{"compound": "BN", "space_group": "F-43m", "system": "silicon-vacancy pair (Si_B–V_B), charge +1, spin 3/2, about Cs symmetry, nucleus: B with 4 N at 1.53 to 1.58 Å, 3.09 Å from the atom with the most spin, mean of 2 alike", "method": "PBEsol on HSE06 geometries", "¹¹B Fermi contact term A_iso [MHz]": -4.63, "A_dip(¹¹B) (A∥ = A_iso + 2A_dip) [MHz]": 0.89, "boron-11 quadrupole coupling constant (QCC) [MHz]": 0.32, "atomic spin population (Voronoi partitioning) [electrons]": 0.001}